Calculated properties

With r2SCAN+rVV10 shifted to the HSE06 gap, we obtain for tetragonal LiIn2AsSe2 (I-4m2, tetragonal) a refractive index for 589 nm light polarised normal to the c axis of 2.97 and a refractive index along the c axis at 589 nm of 2.96.